Calculated properties

r2SCAN meta-GGA gives WNiSi [Pnma, orthorhombic] an avg. Bader vol. (W) of 14.6 Å3, an avg. Bader vol. (Ni) of 11.4 Å3 and an avg. Bader vol. (Si) of 11.6 Å3.
r2SCAN with spin–orbit coupling gives SrBr₂·2H₂O [C2/m, monoclinic] a valence-band spin splitting of 0.00 meV, a valence-band spin-splitting strength α_v of 0.00 eV Å, a magnitude of the conduction-band spin splitting of 0.00 meV and a conduction-band spin-splitting coefficient α of 0.00 eV Å.
r2SCAN+rVV10 predicts that Mg2TeSe [R3m] has a ⟨q_Bader⟩(Mg) of 1.63 e, a ⟨q_Bader⟩(Te) of -1.60 e and a ⟨q_Bader⟩(Se) of -1.66 e.
r2SCAN+U predicts that Sr₃FeRhO₇ [I4mm, tetragonal] has a formation energy per atom of -2.3 eV/atom.
r2SCAN meta-GGA predicts that Hf₂NbRh [P4/mmm, tetragonal] has a Hf 5d contribution to N(E_F) in states per eV per Hf atom of 0.69, a Nb 4d contribution to N(E_F) in states per eV per Nb atom of 1.80 and a Rh 4d contribution to N(E_F) in states per eV per Rh atom of 0.31.
r2SCAN+U predicts that NiGeTeO₆ [P3̄1c, trigonal] has a VB1–VB2 splitting in the spin channel of the VBM of 0.11 eV.
r2SCAN+U predicts that KMnP₄O₁₂ [C2/m, monoclinic] has a principal EFG component V_zz at the K site of -0.76 ×10²¹ V/m², a η_Q(K) of 0.66, a magnitude of C_Q(K) of 1.11 MHz, a frequency of the uppermost K NQR line of 0.593 MHz, a principal EFG component V_zz at the Mn site of -4.84 ×10²¹ V/m² and a η_Q(Mn) of 0.08.
r2SCAN meta-GGA predicts that MgPd₂As [Cmcm, orthorhombic] has an imaginary part of the interband dielectric function at 3 eV of 11 and an imaginary part of the interband dielectric function at 5 eV of 6.7.